Simulation summary

Q: What does PBEsol give for a silver atom occupying a gold lattice site in AuPt3 (C2/m, #12) (1-in-9 replacement)?
A: The average DOS within approximately ±0.4 eV of the Fermi level is 1.152 states/eV per atom.

Task: estimate the HSE06 result for InCuZr (F-43m, #216).
Answer: calculated bandgap 0.00 eV

Task: estimate the r²SCAN result for ordered In0.6Ga0.4P0.8As0.2 (I-4m2, #119).
Answer: cell parameter a 4.061 Å and c 29.04 Å

Q: What does HSE06 give for a titanium atom occupying a zirconium lattice site in MoZr2B6 (P6/mmm, #191) (1-in-12 replacement) (remark: doubtful: the cells may be in different spin or electronic states, so their differences needn't come from the stated change)?
A: The net spin magnetisation per cell is 4.407 Bohr magnetons.

Q: What does r2SCAN+SOC give for the SnPtSc (10-10) surface (P6_3mc, #186) (d_slab = 7.8 Å)?
A: The E_vac − E_F is 4.76 eV.

Task: estimate the r2SCAN+rVV10 result for a sheet of ordered SnPtS0.5Se3.5 (Cm, #8) (N = 2 layers).
Answer: conduction-band effective mass 0.61 m₀

Q: What does mBEEF give for the CaAs2 (001) surface (Pnma, #62) (d_slab = 10.4 Å)?
A: The calculated bandgap is 0.00 eV.

Task: estimate the M06 result for a cadmium atom occupying a zinc lattice site in In2ZnS2Se2 (P1, #1) (1-in-5 replacement).
Answer: calculated maximum bandgap in the neighbourhood of the Fermi energy 2.629 eV and calculated E_LUMO − E_HOMO 2.629 eV

Q: What does optB88-vdW give for a neutral H interstitial in GeSi13 (R3) (28-atom cell, Si-rich) (remark: doubtful: it includes the strain energy of another functional's geometry)?
A: The energy of formation is 1.58 eV.

Q: What does optPBE-vdW give for Mn substituting for Ru in TaRuPd2 (P4/mmm) (1 in 8)?
A: The average DOS within approximately ±0.4 eV of the Fermi level is 0.609 states/eV per atom, the spin polarization near the Fermi level is -7.98 %, the net spin magnetisation per cell is 3.45 Bohr magnetons and the maximum local spin moment is 2.849 Bohr magnetons.

Q: What does SOGGA give for a neutral Ni vacancy (site 2 of 3) in Ba6Ni5O15 (R32) (26-atom cell)?
A: The net spin magnetisation per cell is 2 Bohr magnetons and the maximum local spin moment is 0.213 Bohr magnetons.

Task: estimate the HSE06 result for the ordered SnSe0.25Te0.75 (110) surface (P2/c, #13) (d_slab = 11.1 Å).
Answer: VBM depth below vacuum 4.26 eV

Q: What does r²SCAN give for the Au4Pd2Ti (100) surface (C2/m, #12) (d_slab = 9.0 Å)?
A: The average DOS within approximately ±0.2 eV of the Fermi level is 0.548 states/eV per atom.

Task: estimate the HSEsol result for Mo4Zr (I4/m, #87).
Answer: average DOS within approximately ±0.2 eV of the Fermi level 0.445 states/eV per atom

Q: What does PET-OMat-S (machine-learned potential) give for PdScMg2 (F-43m, #216)?
A: The longitudinal sound speed in the polycrystalline material is 4.612 km/s, the v_t (polycrystal) is 2.084 km/s and the Debye temperature (elastic) is 262.3 K.

Task: estimate the r²SCAN result for a (11-20) film of Au2MgBa (~14 Å thick, indexed on the ordered crystal's axes, outermost Au replaced by Cu).
Answer: average DOS within approximately ±0.2 eV of the Fermi level 0.546 states/eV per atom

Task: estimate the MACE-MPA-0 (machine-learned potential) result for a neutral manganese vacancy defect (site 2 of 2) in manganese silicon telluride (P-31c, #163) (44 atoms per supercell, pure elements as reference) (remark: not the ground state).
Answer: energy of formation 0.31 eV

Q: What does r²SCAN give for a neutral calcium vacancy defect in Zn6Au3Ca2 (P31m, #157) (periodic cell with 33 atoms)?
A: The average DOS within approximately ±0.4 eV of the Fermi level is 0.396 states/eV per atom.

Task: estimate the r²SCAN result for CuZrHfSi4 (Cmcm, #63).
Answer: enthalpy of formation -0.56 eV atom⁻¹

Task: estimate the HSE06 result for a cobalt atom occupying a palladium lattice site in In4Pd3Pt (R3, #146) (1-in-12 replacement).
Answer: energy of substitution 1.19 eV

Q: What does HSE06 give for the (100) surface of SnGe3 (P2/m) (6.8 Å film, hydrogen-capped) (remark: doubtful: this k-mesh is coarse for a metal)?
A: The VBM depth below vacuum is 4.76 eV.

Q: What does OFR2 give for Zn3Y3In2Mg (Amm2, #38)?
A: The average DOS within approximately ±0.4 eV of the Fermi level is 0.506 states/eV per atom.

Task: estimate the PET-OMat-S (machine-learned potential) result for a neutral Nb vacancy (next to 3 Al, 3 Co, 9 Fe and 1 Nb) in Nb3Fe7CoAl (P3m1) (36-atom cell, from the pure elements) (remark: not the ground state).
Answer: energy of formation 3.14 eV

Task: estimate the r²SCAN result for neutral antisite palladium on the aluminum sublattice (4-fold site) in Al2Pd2La (P4/nmm, #129) (periodic cell with 30 atoms).
Answer: average nearest-neighbor outward relaxation at the defect site 0.131 Å and largest atomic shift in the host crystal 0.133 Å

Q: What does r²SCAN give for the ordered Mg0.4Cd0.6S0.6Se0.4 (100) surface (Imm2, #44) (d_slab = 8.3 Å)?
A: The conduction band minimum below the vacuum level is 3.84 eV.

Q: What does PBEsol give for an indium atom occupying an aluminum lattice site (site 4 of 5) in Al5GaP3Sb3 (Pm, #6) (1-in-20 replacement)?
A: The calculated maximum bandgap in the neighbourhood of the Fermi energy is 0.430 eV and the calculated E_LUMO − E_HOMO is 0.430 eV.

Task: estimate the TM result for FePt3Ga (C2/c).
Answer: average DOS within approximately ±0.2 eV of the Fermi level 0.463 states/eV per atom, spin polarization near the Fermi level -23.30 % and maximum local spin moment 3.133 Bohr magnetons

Task: estimate the HSE06 result for a neutral ruthenium vacancy defect (next to 6 Al, 6 Ru and 2 Ta) in Al4Ru5Ta (P-1, #2) (30 atoms per supercell, pure elements as reference) (remark: doubtful: it includes the strain energy of another functional's geometry).
Answer: energy of formation 2.59 eV

As measured, Si2Te3 (P-31c) has a formation enthalpy of -18.6 kcal/mol (298 K).
Task: estimate the SevenNet-0 (machine-learned potential) result for silicon telluride (P-31m, #162) (remark: doubtful: it includes the strain energy of another functional's geometry).
Answer: enthalpy of formation -0.01 eV atom⁻¹

Task: estimate the PBEsol result for ZnIrTaMg (F-43m, #216).
Answer: calculated E_LUMO − E_HOMO 0.022 eV

Q: What does PBEsol+U give for the vanadium monoxide (001) surface (P4/nmm, #129) (d_slab = 4.5 Å) (remark: doubtful: it includes the strain energy of another functional's geometry)?
A: The specific surface energy is -1.18 J/m².

Q: What does HSE06 give for the PdRh5Y6 (010) surface (Cmmm, #65) (d_slab = 21.5 Å) (remark: doubtful: it includes the strain energy of another functional's geometry)?
A: The specific surface energy is 1.33 J/m².